DFT results

Q: What does r2SCAN give for monoclinic Ni₂Pt₆Sn (C2/m, No. 12)?
A: The bare plasma frequency ωpl is 2.70 eV, the rms Fermi velocity ⟨v_F²⟩^(1/2) is 2.27 ×10⁵ m/s, the ρ0 × λ is 17.5 ×10⁻¹⁶ Ω m², the ωp,min is 1.97 eV, the max. plasma freq. is 3.14 eV and the ρλ product along the best axis is 14.4 ×10⁻¹⁶ Ω m².

Q: What does r2SCAN give for Ti2Ni2SnSb (I-42d)?
A: The bare plasma frequency ωpl is 2.76 eV, the rms Fermi velocity ⟨v_F²⟩^(1/2) is 2.93 ×10⁵ m/s, the ρ0 × λ is 19.5 ×10⁻¹⁶ Ω m², the ωp,min is 2.70 eV, the max. plasma freq. is 2.79 eV and the ρλ product along the best axis is 19.1 ×10⁻¹⁶ Ω m².